When brittle cleavage along a (100) sheet of As solutes occupying Mo lattice sites in Mo (molybdenum) [Im-3m] (2.52 As atoms/nm² (1 per 4 primitive surface cells), charge-neutral supercell, cleaved between atomic layers 1.58 Å apart) is calculated with PBEsol on rescaled r2SCAN geometries (remark: not checked against measurements; may be of another magnetic state), the change in the rigid work of separation per As atom (from the pure crystal's) is -2.50 eV, the peak traction (in rigid separation, estimated at r2SCAN's peak opening) is 37.9 GPa and the relative change in the peak traction (from the pure crystal's, estimated at r2SCAN's peak opening) is -10.1 %.
We ran PBEsol on rescaled r2SCAN geometries on brittle cleavage along a (0001) sheet of As solutes occupying Ru lattice sites in Ru (elemental ruthenium) [P6_3/mmc] (3.95 As atoms/nm² (1 per 4 primitive surface cells), charge-neutral supercell, cleaved between atomic layers 2.13 Å apart) (remark: not checked against measurements; may be of another magnetic state) and found that its change in the rigid work of separation per As atom (from the pure crystal's) is -2.01 eV, its peak traction (in rigid separation, estimated at r2SCAN's peak opening) is 34.1 GPa and its relative change in the peak traction (from the pure crystal's, estimated at r2SCAN's peak opening) is -19.0 %.